## monoclinic (CH4)8(CS2) in C2, monoclinic, boron substitutional on carbon
the study of a defect (r2SCAN+rVV10, against HSE06's band edges) results
defect's formation energy in mid-gap, under the growth that favours it: 1.31 eV

## orthorhombic LiCuGaAlS4 in P2221, orthorhombic, phosphorus substitutional on sulfur
the study of a defect (r2SCAN+rVV10, against HSE06's band edges) results
defect's formation energy in mid-gap, under the growth that favours it: 0.43 eV
peak energy of the acceptor's emission: 1.83 eV

## tetragonal AlTiTaO6 (aluminum titanium tantalum oxide) in P42nm, tetragonal, fluorine interstitial
the study of a defect (r2SCAN, against HSE06's band edges) results
defect's formation energy in mid-gap, under the growth that favours it: 3.16 eV
mid-gap cost of interstitial F from its element: 0.26 eV

## monoclinic Ta2O5 (tantalum oxide) in C2/m, monoclinic, copper interstitial
the study of a defect (r2SCAN, against HSE06's band edges) results
defect's formation energy in mid-gap, under the growth that favours it: 1.88 eV
mid-gap cost of interstitial Cu from its element: -0.04 eV

## zinc blende BP, hydrogen interstitial
the study of a defect (r2SCAN, against HSE06's band edges, with one trapped carrier's self-interaction removed) results
defect's formation energy in mid-gap, under the growth that favours it: 3.32 eV

## rhombohedral WSi2N4 in R3m, rhombohedral, carbon substitutional on nitrogen
the study of a defect (r2SCAN+rVV10, against HSE06's band edges) results
defect's formation energy in mid-gap, under the growth that favours it: 1.29 eV

## triclinic Li3ZnGa2AlS7 in P1, triclinic, phosphorus substitutional on sulfur
the study of a defect (r2SCAN+rVV10, against HSE06's band edges, with one trapped carrier's self-interaction removed) results
defect's formation energy in mid-gap, under the growth that favours it: 0.30 eV

## tetragonal InP (indium phosphide) in P42/mnm, tetragonal, hydrogen interstitial
the study of a defect (r2SCAN+rVV10, against HSE06's band edges) results
defect's formation energy in mid-gap, under the growth that favours it: 1.46 eV

## hexagonal Ta3SeI4Br3 in P63mc, hexagonal, hydrogen interstitial
the study of a defect (r2SCAN+rVV10, against HSE06's band edges) results
defect's formation energy in mid-gap, under the growth that favours it: 1.10 eV
formation energy of interstitial H⁺ at the valence-band top: 0.65 eV

## monoclinic Ca2ScSbN4 in P2/c, monoclinic, zinc substitutional on scandium
the study of a defect (r2SCAN+rVV10, against HSE06's band edges) results
defect's formation energy in mid-gap, under the growth that favours it: 0.94 eV

## orthorhombic BaSiS3 in Pnma, orthorhombic, silver substitutional on barium
the study of a defect (r2SCAN, against HSE06's band edges, with one trapped carrier's self-interaction removed) results
defect's formation energy in mid-gap, under the growth that favours it: 0.30 eV

## AsSe2 in C2/m, interstitial H
the study of a defect (r2SCAN+rVV10, against HSE06's band edges) results
defect's formation energy in mid-gap, under the growth that favours it: 1.25 eV

## monoclinic K3SnPo3 in P21/c, monoclinic, hydrogen interstitial
the study of a defect (r2SCAN+rVV10, against HSE06's band edges) results
defect's formation energy in mid-gap, under the growth that favours it: 1.61 eV
formation energy of interstitial H⁺ at the valence-band top: 0.87 eV

## orthorhombic ZnBe3Se4 (zinc beryllium selenide) in Pmn21, orthorhombic, lithium substitutional on beryllium
the study of a defect (r2SCAN+rVV10, against HSE06's band edges, with one trapped carrier's self-interaction removed) results
defect's formation energy in mid-gap, under the growth that favours it: -0.33 eV

## chalcopyrite ZnSiP2 in I-42d, tetragonal, hydrogen interstitial
the study of a defect (r2SCAN, against HSE06's band edges) results
defect's formation energy in mid-gap, under the growth that favours it: 1.73 eV

## cubic In3RhO6 (indium rhodium oxide) in Ia-3, cubic, cadmium substitutional on indium
the study of a defect (r2SCAN, against HSE06's band edges, with one trapped carrier's self-interaction removed) results
defect's formation energy in mid-gap, under the growth that favours it: 1.07 eV

## AgCuHgSnS4 in I-4, interstitial H
the study of a defect (r2SCAN, against HSE06's band edges) results
defect's formation energy in mid-gap, under the growth that favours it: 0.92 eV

## orthorhombic GaSeI in Pca21, orthorhombic, arsenic substitutional on selenium
the study of a defect (r2SCAN+rVV10, against HSE06's band edges, with one trapped carrier's self-interaction removed) results
defect's formation energy in mid-gap, under the growth that favours it: 0.41 eV

## monoclinic Sn3O2F2 in C2/c, monoclinic, hydrogen interstitial
the study of a defect (r2SCAN+rVV10, against HSE06's band edges) results
defect's formation energy in mid-gap, under the growth that favours it: 1.84 eV

## orthorhombic GaI (gallium iodide) in Cmcm, orthorhombic, hydrogen interstitial
the study of a defect (r2SCAN, against HSE06's band edges) results
defect's formation energy in mid-gap, under the growth that favours it: 1.08 eV

## tetragonal Cu2IBr in I-42d, tetragonal, hydrogen interstitial
the study of a defect (r2SCAN+rVV10, against HSE06's band edges) results
defect's formation energy in mid-gap, under the growth that favours it: 1.25 eV

## chalcopyrite CuBSe2, arsenic substitutional on selenium
the study of a defect (r2SCAN, against HSE06's band edges) results
defect's formation energy in mid-gap, under the growth that favours it: 0.37 eV

## chalcopyrite CuAlS2, beryllium substitutional on aluminum
the study of a defect (r2SCAN+rVV10, against HSE06's band edges) results
defect's formation energy in mid-gap, under the growth that favours it: -0.41 eV

## SrCuMgGaS4 in P31, P on S's site
the study of a defect (r2SCAN, against HSE06's band edges) results
defect's formation energy in mid-gap, under the growth that favours it: 1.28 eV

## hexagonal Ca2SeS in P-6m2, hexagonal, sodium substitutional on calcium
the study of a defect (r2SCAN, against HSE06's band edges, with one trapped carrier's self-interaction removed) results
defect's formation energy in mid-gap, under the growth that favours it: -0.75 eV

## LiBe2InTe4 in Pc, Na on Be's site
the study of a defect (r2SCAN, against HSE06's band edges, with one trapped carrier's self-interaction removed) results
defect's formation energy in mid-gap, under the growth that favours it: 0.85 eV

## rhombohedral TlTbS2 (thallium terbium sulfide) in R-3m, rhombohedral, hydrogen interstitial
the study of a defect (r2SCAN+rVV10, against HSE06's band edges) results
defect's formation energy in mid-gap, under the growth that favours it: 1.73 eV
formation energy of interstitial H⁺ at the valence-band top: 1.14 eV

## LaRh3O6 in C2/m, N on O's site
the study of a defect (r2SCAN, against HSE06's band edges) results
defect's formation energy in mid-gap, under the growth that favours it: 2.32 eV

## tetragonal Na9Ba10AgTe10F10 in P-4, tetragonal, potassium substitutional on barium
the study of a defect (r2SCAN+rVV10, against HSE06's band edges, with one trapped carrier's self-interaction removed) results
defect's formation energy in mid-gap, under the growth that favours it: -0.22 eV

## Zn2BeS3 in Cmc21, P on S's site
the study of a defect (r2SCAN+rVV10, against HSE06's band edges, with one trapped carrier's self-interaction removed) results
defect's formation energy in mid-gap, under the growth that favours it: 0.41 eV

## sulvanite-type Cu3TaTe4, hydrogen interstitial
the study of a defect (r2SCAN, against HSE06's band edges) results
defect's formation energy in mid-gap, under the growth that favours it: 1.82 eV

## Al2SbAs in I-42d, interstitial H
the study of a defect (r2SCAN+rVV10, against HSE06's band edges) results
defect's formation energy in mid-gap, under the growth that favours it: 1.62 eV